Computed values

| formula | system | theory | result |
|---|---|---|---|
| the transition state of the gas-phase insertion SiH2I2 + GeH2 → GeH3SiHI2 | singlet path | ωB97X-D3(BJ) | magnitude of the imaginary wavenumber 32 cm^-1; Si···H separation in the additional bonding contact between the reactants 1.51 Å; Mayer bond order for the additional inter-reactant Si-H bond 0.73; Hirshfeld fragment charge (first reactant) 0.04 e |
| transition state for gas-phase ligand exchange between GaH2(CH3) and AlH3 to give GaH3 and AlH2(CH3) | singlet PES | ωB97X-D3(BJ) | magnitude of the imaginary wavenumber 354 cm^-1; Ga···Al separation in the additional bonding contact between the reactants 2.57 Å; Mayer bond order for the additional inter-reactant Ga-Al bond 0.35; H···Al separation in the additional bonding contact between the reactants 1.67 Å; Mayer bond order for the additional inter-reactant H-Al bond 0.60; Hirshfeld fragment charge (first reactant) -0.01 e |
| transition state of the gas-phase reaction Ru(dmbd)(CO)2 + Si(CH3)(OSiH3)3 → Ru(Si(OSiH3)3)(dmbd)(CH3)(CO)2 | singlet path; second reactant: a molecular model of a methyl; surface modeled: a low-k organosilicate; dmbd: 2,3-dimethylbutadiene | ωB97X-D3(BJ) | magnitude of the imaginary wavenumber 164 cm^-1; Hirshfeld fragment charge (first reactant) 0.18 e |
| barrier-top structure of the gas-phase oxygen transfer RuH2(PF3)3 + N2O → RuH2(O)(PF3)3 + N2 | elementary step 2/2, S = 1 spin surface | ωB97X-D3(BJ) | magnitude of the imaginary wavenumber 402 cm^-1; Hirshfeld fragment charge (first reactant) 0.33 e; total spin population on the atoms of the first reactant 0.93 |